DFT results

- amorphous InGaZnO₄ generated with a cooling rate of 3 K/ps, O atom (bonded to 1 In and 2 Ga; 3.38 Å from the defect) at an O vacancy holding one H (charge -1; as H on metal; the missing O was bonded to 1 In, 1 Ga and 2 Zn; nearest metals Ga at 1.7 Å, Zn at 1.9 Å, In at 2.4 Å, Zn at 2.5 Å and Ga at 3.5 Å): DFT (r2SCAN) (remark: such values missed their lab check; a learned potential made the glass; it may ionize in a larger cell; metals trap two of the electrons, and in HSE06 such forms are almost never as stable as charge +1) ¹⁷O QCC (C_Q) 4.30 MHz, EFG asymmetry parameter η 0.18